Simulation summary

DFT-HSE06 gives a defect pair of a N dopant on an O site and a N dopant on an O site in periclase (MgO) (charge +1, spin 1/2, about D2h symmetry, nucleus: Mg with 4 O at 1.95 to 2.20 Å and 2 N at 1.97 Å, 1.97 Å from the atom with the most spin, mean of 2 alike) (remark: this charge is never the stable one; the isotropic part lacks core polarization) an isotropic ²⁵Mg hyperfine coupling a of 2.12 MHz and an axial ²⁵Mg hyperfine coupling b (A∥ = a + 2b) of -0.28 MHz.